Computed values

| compound | space group | system | method | result |
|---|---|---|---|---|
| SrAgNiAs2 | I-4m2 | +1% biaxial strain in the (001) plane | PBEsol | length of lattice vector a 4.297 Å; c 10.44 Å; theoretical density 6.957 g/cm3; ⟨dNN⟩ 2.679 Å; minimum first-shell distance around Sr 3.300 Å; longest center-to-vertex distance in the Sr coordination polyhedron 3.381 Å |
| Cr2CN | P4/mmm | at 8 GPa | PBEsol | length of lattice vector a 2.834 Å; c 4.024 Å; theoretical density 6.680 g/cm3; ⟨dNN⟩ 2.004 Å; average nearest-neighbor distance at the 6-coordinate Cr site 2.007 Å |
| Co2Ag3Cu | P2/m | under 4.5 GPa | PBEsol | length of lattice vector a 4.703 Å; cell length b 2.632 Å; c 6.543 Å; theoretical density 10.37 g/cm3; ⟨dNN⟩ 2.567 Å; minimum first-shell distance around Co 2.467 Å |
| Tb2Co3Si | P63/mmc | - | PBE | length of lattice vector a 5.255 Å; c 7.714 Å |
| Ga2AlAs3 | Imm2 | +1.5% (001) biaxial strain | PBEsol | length of lattice vector a 4.088 Å; cell length b 12.25 Å; c 5.597 Å; theoretical density 4.635 g/cm3; ⟨dNN⟩ 2.473 Å; minimum first-shell distance around Al 2.470 Å |
| MgSiS3 | Cm | under 1.5 GPa | rVV10 | length of lattice vector a 13.79 Å; cell length b 3.407 Å; c 8.902 Å; theoretical density 2.370 g/cm3; ⟨dNN⟩ 2.257 Å; average distance from the S site to its first coordination shell 2.300 Å |
| Ta5Ti2Ru7 | P4/mmm | +1.5% (001) biaxial strain | PBEsol | length of lattice vector a 3.090 Å; c 22.35 Å; theoretical density 13.29 g/cm3; ⟨dNN⟩ 2.683 Å; minimum first-shell distance around Ta 2.669 Å; longest center-to-vertex distance in the Ta coordination polyhedron 3.310 Å |
| Rb3Na2Br5 | I4/mmm | +4.5% biaxial strain in the (001) plane | PBE | length of lattice vector a 4.988 Å; c 32.63 Å; theoretical density 2.871 g/cm3; ⟨dNN⟩ 3.174 Å; minimum first-shell distance around Rb 3.258 Å; longest center-to-vertex distance in the Rb coordination polyhedron 3.538 Å |
| SrBaTi2O6 | P4/mmm | - | PBE | length of lattice vector a 5.643 Å; c 3.984 Å; theoretical density 5.455 g/cm3; ⟨dNN⟩ 2.157 Å |
| MnNiP | P-62m | -0.8% (0001) biaxial strain | PBE | length of lattice vector a 5.812 Å; c 3.487 Å; theoretical density 7.062 g/cm3; ⟨dNN⟩ 2.246 Å; minimum first-shell distance around Mn 2.321 Å; longest center-to-vertex distance in the Mn coordination polyhedron 2.682 Å |
| Pt3NiGe2Si2 | Pm | - | PBEsol | length of lattice vector a 5.559 Å; cell length b 3.570 Å; c 5.964 Å; theoretical density 11.86 g/cm3; ⟨dNN⟩ 2.391 Å; cell angle beta (conventional cell) 90.06 degrees |
| Pb2TiSnO6 | P4mm | - | rVV10 | length of lattice vector a 3.906 Å; c 9.489 Å; theoretical density 7.764 g/cm3; ⟨dNN⟩ 2.070 Å; minimum first-shell distance around Sn 1.973 Å; longest center-to-vertex distance in the Sn coordination polyhedron 2.077 Å |
| Ga5AlP6 | Cm | - | PBE | length of lattice vector a 20.22 Å; cell length b 3.894 Å; c 6.741 Å; theoretical density 3.726 g/cm3; ⟨dNN⟩ 2.382 Å; cell angle beta (conventional cell) 109.5 degrees |
| CaMnAsBi | I4/mmm | - | PBE | length of lattice vector a 4.335 Å; c 20.83 Å; theoretical density 6.429 g/cm3; ⟨dNN⟩ 2.871 Å; minimum first-shell distance around Ca 3.296 Å; longest center-to-vertex distance in the Ca coordination polyhedron 3.408 Å |
| GaHfN2F | P-6m2 | - | PBE | length of lattice vector a 3.426 Å; c 6.117 Å; theoretical density 7.883 g/cm3; ⟨dNN⟩ 1.987 Å |
| NbZrCN | R3m | - | PBE | length of lattice vector a 3.212 Å; c 15.82 Å; theoretical density 7.408 g/cm3; ⟨dNN⟩ 2.251 Å; minimum first-shell distance around N 2.278 Å; longest center-to-vertex distance in the N coordination polyhedron 2.318 Å |